PtCu4, (001) film, about 13 Å thick ({110} on the underlying cubic axes), with Ni for the outermost Cu by PBE → vacuum work function 4.23 eV